RPBE//rev-vdW-DF2 gives CH3C(CH)C(CH2)CH3* on Ru(10-11) (remark: the same calculation in rev-vdW-DF2 missed its lab check) an E_form using CH4 gas and H2 gas as references of 5.76 eV.

DFT (r2SCAN) predicts that a Ga vacancy near the interface of Al2O3 on GaN(0001) (3.4 Å into the GaN from interface 1, the Ga face, (0001), of GaN against Al2O3, at a site bonded to 4 N, Fermi level at the VBM of GaN, against α-Ga) (remark: one site in one model; not checked against measurements) has an E^f (q = 0) of 7.40 eV, an E^f (q = -1) of 8.47 eV and an E^f (q = -2) of 9.81 eV.

RPBE//rev-vdW-DF2 predicts that Ru(cyclo[CCHCHCHCHCH])(chd) adsorbed on Ru/Si-terminated CsCl-type RuSi(110) (chd: 1,3-cyclohexadiene) (remark: the same calculation in rev-vdW-DF2 missed its lab check) has a formation energy E_f with respect to solid ruthenium and gaseous CH4 and H2 of 15.55 eV.

HSE06 (relaxed in HSE06) gives an interstitial N2 molecule in 1:1:4 amorphous In-Ga-Zn oxide (ratio In:Ga:Zn) (site: beside a void, form at q = 0: N2 molecule, metal bonds: Zn at 2.44 Å on the first N, none on the second N, E_C − E_F = 0 eV, reference: N2(g)) (remark: a learned potential made the glass; not checked against measurements; without dispersion; one site in one model) a defect formation energy E^f[X^q] for q = 0 of 1.73 eV.

optB88-vdW//rev-vdW-DF2 gives SiCl2F adsorbed on Si-terminated Mo3Si(110) (remark: the same calculation in rev-vdW-DF2 missed its lab check) a formation energy relative to HF(g), SiH4(g), HCl(g) and H2(g) of -4.21 eV.

r2SCAN+rVV10//rev-vdW-DF2 gives CH3N(CH2)CH3 adsorbed on Cu(111) (remark: the same calculation in rev-vdW-DF2 missed its lab check) a formation energy taking CH4(g), NH3(g) and H2(g) as reference states of 3.02 eV.

r2SCAN+rVV10//rev-vdW-DF2 gives W(CH3) adspecies on the Si termination of tetragonal WSi2(112) (remark: the same calculation in rev-vdW-DF2 missed its lab check) a formation energy E_f with respect to solid tungsten and gaseous CH4 and H2 of 0.96 eV.

rev-vdW-DF2 gives SiH2F* on Mo(110) (remark: this method missed its lab check) a formation energy taking HF(g), SiH4(g) and H2(g) as reference states of -3.25 eV.

RPBE//rev-vdW-DF2 gives Sc(cyclo[C(CH2)CHCHCHCH])(MeCp) adsorbed on Sc/Si-terminated ScSi(010) (axes c < a < b) (remark: the same calculation in rev-vdW-DF2 missed its lab check) a formation energy E_f with respect to solid scandium and gaseous CH4 and H2 of 12.49 eV.

DFT (r2SCAN) gives one F atom replacing one O atom in amorphous In-Ga oxide (In:Ga atomic ratio 1:2) (averaged over sites, E_F = CBM, ½F2 and ½O2 references) (remark: a learned potential made the glass; not checked against measurements; some sites trap no further electrons; some of its traps are shallow in r2SCAN, and may ionise in a larger cell) a defect formation energy E^f[X^q] for q = -1 of 0.71 eV.

DFT (r2SCAN) gives the N_O defect in a-In-Ga-Zn-O with a cation ratio of In:Ga:Zn = 2:2:1 (O site originally coordinated by Zn (1.91 Å) and three In (2.14, 2.18, 2.25 Å), E_F at the CBM, referenced to ½N2 and ½O2) (remark: a learned potential made the glass; not checked against measurements, and a related check on crystals missed; one site in one model) a defect formation energy E^f[X^q] for q = +1 of 5.54 eV and a defect formation energy E^f[X^q] for q = -1 of 4.47 eV.

HSE06 (relaxed in HSE06) predicts that an interstitial O2 molecule in amorphous In-Ga oxide (In:Ga = 1:5) (at a site beside a void where it rests at charge 0 as a triplet O2 molecule, with O bonded to no metal, and O bonded to no metal, Fermi level at the conduction band minimum, against O2 gas) (remark: a learned potential made the glass; not checked against measurements, and a related check on crystals missed; without dispersion; one site in one model) has a defect formation energy E^f[X^q] for q = 0 of 1.22 eV.

DFT (r2SCAN) predicts that H_i near the a-HfO2/a-InGaZnO4 interface (site in a-InGaZnO4 at 1.0 Å from interface no. 2, bound to 1 O in the +1 state and to 1 Hf plus 1 In in the -1 state, Fermi energy at the a-InGaZnO4 valence band edge, vs. H2 molecules) (remark: one site in one model; includes a wider rearrangement of the stack; not checked against measurements) has an E^f (q = -1) of 3.28 eV.

HISS predicts that an interstitially incorporated N2 molecule in amorphous indium-gallium oxide (In:Ga molar ratio of 2:1) (site: beside a void, form at q = 0: N2 molecule, metal bonds: In at 2.58 Å on the first N, none on the second N, E_C − E_F = 0 eV, reference: N2(g)) (remark: a learned potential made the glass; not checked against measurements; without dispersion; one site in one model; includes a lasting rearrangement of the glass) has a defect formation energy E^f[X^q] for q = 0 of 0.83 eV.

RPBE//rev-vdW-DF2 gives adsorbed Co(CH3N(CH2)CH2CH2N(CH3)CH3) on CoAl(110) with mixed Al/Co termination (remark: the same calculation in rev-vdW-DF2 missed its lab check) an E_f (vs. Co(s), CH4(g), NH3(g), H2(g)) of 7.94 eV.

RPBE//rev-vdW-DF2 gives SiI adspecies on the Si termination of tetragonal MoSi2(112) (remark: the same calculation in rev-vdW-DF2 missed its lab check; the surface itself rearranges; some starts fell apart, so it may be short-lived) a formation energy taking SiH4(g), HI(g) and H2(g) as reference states of -0.70 eV.

hybrid DFT (HSE06) gives interstitial H near the interface of Al2O3 on Al0.25Ga0.75N(0001) (3.8 Å into the amorphous Al2O3 from interface 1, the Ga face, (0001), of Al0.25Ga0.75N against Al2O3, bonded to 1 O at charge +1, bonded to 2 Al at charge -1, Fermi level at the VBM of Al0.25Ga0.75N, against H2 molecules) (remark: one site in one model; not checked against measurements) an E^f (q = 0) of 2.29 eV and an E^f (q = -1) of 3.71 eV.

RPBE//rev-vdW-DF2 gives CH3CO* on Co(0001) (remark: the same calculation in rev-vdW-DF2 missed its lab check) a formation energy taking CH4(g), H2O(g) and H2(g) as reference states of 2.83 eV.

optB88-vdW//rev-vdW-DF2 predicts that SiCl2SiCl3 adsorbed on Si-terminated CoSi2(111) precovered with 2.0 Co(Cp) per nm² (supercell area of 1.49 nm²) (remark: the same calculation in rev-vdW-DF2 missed its lab check on clean surfaces) has a formation energy taking HCl(g), SiH4(g) and H2(g) as reference states of -5.86 eV.

rev-vdW-DF2 gives atomic Al adsorbed on Al-terminated Al3Ta(110) (remark: this method missed its lab check) a formation energy relative to the Al bulk phase of 0.25 eV.

hybrid DFT (HSE06) gives interstitial hydrogen in low-density amorphous InGaZnO4 (5.53 g/cm³) (mean over 3 sites with 1 Ga + 1 Zn around the site, Fermi level at the conduction band minimum, against ½H2) (remark: a learned potential made the glass; not checked against measurements) a defect formation energy ΔE_f(q = -1) with q = -1 limited to hydride geometries of 0.88 eV.

optB88-vdW//rev-vdW-DF2 gives Ir(cyclo[C(CH2)CHCHCHCH])(chd) adsorbed on Ir(111) (chd: 1,3-cyclohexadiene) (remark: the same calculation in rev-vdW-DF2 missed its lab check) a formation energy E_f with respect to solid iridium and gaseous CH4 and H2 of 10.17 eV.

optB88-vdW//rev-vdW-DF2 gives the Al(N(CH3)2)3I surface species on the Al-terminated (110) facet of γ-phase TiAl (remark: the same calculation in rev-vdW-DF2 missed its lab check) a formation energy with Al(s), CH4(g), NH3(g), HI(g) and H2(g) as reference species of 0.43 eV.

RPBE//rev-vdW-DF2 predicts that CH2CHCHC adsorbed on Si-terminated ZrSi2(021) (axes c < a < b) (remark: the same calculation in rev-vdW-DF2 missed its lab check) has an E_form using CH4 gas and H2 gas as references of 5.01 eV.